| Formula | Space group | Case | Theory | CBM depth below vacuum [eV] |
|---|---|---|---|---|
| orthorhombic CaZnO$_{2}$ | Pna2$_{1}$, No. 33 | (010) surface, terminated by O over CaZn, O, O and CaZnO, from the bulk band edges | HSE06 | 1.83 |